{"compound": "orthorhombic Mg3HgTe2Se2", "space_group": "Cmm2", "method": "HSE06", "mean separation ⟨d⟩ between selenium and its 4 closest neighbors [Å]": 2.636}
{"compound": "monoclinic RhSe2O8", "space_group": "C2/m", "method": "rev-vdW-DF2", "mean separation ⟨d⟩ between selenium and its 4 closest neighbors [Å]": 1.715}